{"compound": "K2MnH6", "space_group": "Fm-3m", "method": "SevenNet-0 (machine-learned potential)", "mean atomic volume [Å³ per atom]": 14.1}
{"compound": "LaVO3", "system": "(100) film, about 8 Å thick, with Se for the outermost O", "method": "DFT-HSE06", "magnetic moment per atom [μB/atom]": 0.40}
{"compound": "LaOH", "space_group": "F-43m", "system": "F substituting for O, 1 in 8", "method": "DFT-HSE06", "remark": "doubtful", "M_tot per cell [Bohr magnetons]": 0.250, "largest local spin magnetic moment μ_spin [Bohr magnetons]": 0.006}
{"compound": "Fe4CoGe2", "space_group": "R-3m", "method": "DFT-HSE06", "density of states N(E) averaged over approximately EF ± 0.4 eV [states/eV per atom]": 0.257, "spin polarisation of the electronic states near the Fermi level [%]": -18.15, "largest local spin magnetic moment μ_spin [Bohr magnetons]": 3.067}
{"compound": "LiZrRhPb(110)", "space_group": "F-43m", "system": "slab thickness = 9.2 Å", "method": "r2SCAN+SOC", "electron affinity χ [eV]": 2.98}
{"compound": "K2AuCoO4", "space_group": "Amm2", "system": "(010) surface, 8.8 Å film", "method": "DFT-r2SCAN", "electron affinity χ [eV]": 2.54}
{"compound": "Ca2PtAu(100)", "space_group": "P2_1/m", "system": "slab thickness = 10.8 Å", "method": "DFT-r2SCAN", "average nearest-neighbour interatomic distance [Å]": 2.904, "film thickness measured between the outermost atomic centers [Å]": 8.373, "minimum distance between any two atoms [Å]": 2.782}
{"compound": "ZrSe2Cl2", "space_group": "C2/m", "method": "TASK", "effective mass of electrons [m0]": 0.69}
{"compound": "YScRhPt", "space_group": "P4mm", "system": "(110) surface, 4.7 Å film", "method": "DFT-PBEsol", "remark": "doubtful", "density of states N(E) averaged over approximately EF ± 0.2 eV [states/eV per atom]": 0.714}
{"compound": "NbGe2", "space_group": "P3212", "system": "Zn substituting for Ge, 1 in 18", "method": "r2SCAN+rVV10", "density of states N(E) averaged over approximately EF ± 0.4 eV [states/eV per atom]": 0.316}
{"compound": "NbW3Mo2(101)", "space_group": "P4/mmm", "system": "slab thickness = 12.0 Å", "method": "rev-vdW-DF2", "work function φ [eV]": 4.29}
{"compound": "Ba2SrFeO6", "space_group": "I4/m", "method": "DFT-PBEsol", "mean atomic volume [Å³ per atom]": 14.5}